With r2SCAN meta-GGA, we obtain for NiAs-type MgSe (P6$_{3}$/mmc) a formation energy of -1.4 eV per atom. Measurements on MgSe (NaCl type (B1), Fm-3m) find a formation enthalpy of -272 kJ/mol (298 K).
Calculations on a (210) slab of Be$_{31}$O$_{32}$Zn (P-4m2) with r2SCAN meta-GGA yield a surface energy of 3.1 J/m².
Calculations on In$_{4}$STe$_{2}$ (P2/m) with Boltzmann equation in r2SCAN+rVV10 yield a share of the lattice thermal conductivity that is tunnelling between modes at 300 K by the Boltzmann equation in r2SCAN of 31.00 %, a ratio of the best direction's lattice thermal conductivity to the worst's at 300 K by the Boltzmann equation in r2SCAN of 2.29, a lattice thermal conductivity in its worst direction at 300 K by the Boltzmann equation in r2SCAN of 0.25 W/(m K), a mean width of the phonons, as a share of their frequency, at 300 K by the Boltzmann equation in r2SCAN of 5.20 % and a mean lattice thermal conductivity at 300 K by the Boltzmann equation in r2SCAN of 0.40 W/(m K).
Calculations on Lu2O2(SO4) (C2/c) with r2SCAN meta-GGA yield a density of 7.87 g/cm³, an energy above competing phases of -12 meV/atom and a cohesive energy of 6.07 eV/atom.
With r2SCAN meta-GGA, we obtain for AlFO (Cmmm) a density of 3.69 g/cm³, an energy above competing phases of 114 meV/atom and a cohesive energy of 5.88 eV/atom.
Calculations on Au$_{6}$CdY$_{2}$ (I4/mmm) with GGA-PBEsol yield a bulk modulus of 118 GPa.
With r2SCAN+U, we obtain for F$_{5}$NiRb$_{2}$ (P4/mmm) a lowest optical vibration at Γ in either order of 73 cm⁻¹ and a spin-phonon shift at Γ of 38 cm⁻¹.
Calculations on Sr2Bi2ZnTi3O12 (Cm) with r2SCAN meta-GGA yield an energy above competing phases of 37 meV/atom.
With r2SCAN+rVV10, we obtain for AsPb$_{2}$S (R-3m) a magnetic moment of 0.0 μB per atom.
Calculations on Al$_{6}$La$_{3}$O$_{10}$Si$_{6}$SrTh$_{4}$ (R3m) with r2SCAN meta-GGA yield a formation energy of -2.3 eV per atom.
Calculations on LaO$_{6}$Rh$_{3}$ (Cmmm) with r2SCAN meta-GGA yield a volume of 12 Å³ per atom.
With r2SCAN+rVV10, we obtain for a (201) slab of SSnZr (P4/nmm) a surface energy of 0.6 J/m².
Calculations on C$_{3}$N$_{6}$Y$_{2}$ (C2/m) with r2SCAN meta-GGA yield a volume of 13 Å³ per atom.
With GGA-PBEsol, we obtain for a (111) slab of GeO$_{13}$Sn$_{2}$Ta$_{4}$ (P1) a surface energy of 0.7 J/m².
With r2SCAN+rVV10, we obtain for AsP$_{5}$Ru$_{6}$Ti$_{6}$ (P-62m) a volume of 14 Å³ per atom.
With r2SCAN+rVV10, we obtain for the (410) surface of RbBaAsSe4 (Pnma) a surface energy of 0.3 J/m².
With r2SCAN meta-GGA, we obtain for B$_{6}$O$_{12}$Te (R-3) a volume of 14 Å³ per atom.
With HSE06 hybrid DFT, we obtain for Pr2Fe2O3S2 (I4/mmm) (remark: 4f levels left out) a calculated band gap of 3.0 eV.
With phonons at Γ and the response to a field (r2SCAN+rVV10), we obtain for Ge$_{7}$S$_{3}$Sn$_{6}$Te$_{10}$ (R3) (temperature: 300, bands: hse06, carriers: holes, doping: 19) a static permittivity, as AMSET was given it of 79.2 and a polar phonon's effective energy of 19 meV.
With Boltzmann equation in PET-MAD, on a structure that the potential relaxed and DFT didn't, we obtain for PtSSi (P2$_{1}$3) (temperature: 300) a share of the lattice thermal conductivity that is tunnelling between modes at 300 K by the Boltzmann equation in a learned potential of 0.20 %, a share of the heat-carrying phonons' scattering that is by four-phonon collisions at 300 K by the Boltzmann equation in a learned potential of 4.9 %, a free path beyond which half of the heat is carried at 300 K by the Boltzmann equation in a learned potential of 228.1 nm, a lattice thermal conductivity along a at 300 K by the Boltzmann equation in a learned potential of 41.11 W/(m K), a lattice thermal conductivity along b at 300 K by the Boltzmann equation in a learned potential of 41.11 W/(m K) and a lattice thermal conductivity along c at 300 K by the Boltzmann equation in a learned potential of 41.11 W/(m K).
Calculations on BaCaZn2O4 (P21/c) with r2SCAN meta-GGA yield a bulk modulus of 85 GPa.
Calculations on CdGeO$_{6}$SnSr (R3) (bands: hse06, direction: fastest, kelvin: 300, field: 300, length: 50) with ensemble Monte Carlo (on r2SCAN's valleys corrected by HSE06) yield a maximum drift velocity of electrons of 2.44 10⁷ cm/s, a field at which electrons reach 90% of their maximum velocity of 310 kV/cm, a drift velocity of electrons at 300 kV/cm of 2.17 10⁷ cm/s, a mean energy of electrons at 300 kV/cm of 0.244 eV, a mean velocity of electrons over their first 50 nm at 300 kV/cm of 2.02 10⁷ cm/s and an electron mobility along the field by Monte Carlo of 190 cm²/(V s).
With r2SCAN+rVV10, we obtain for Cl$_{4}$HgNa$_{2}$ (Cmmm) a calculated least direct gap of 2.89 eV.
With r2SCAN+rVV10, we obtain for S$_{5}$SeZr$_{3}$ (Pmn2$_{1}$) a formation energy of -1.7 eV per atom.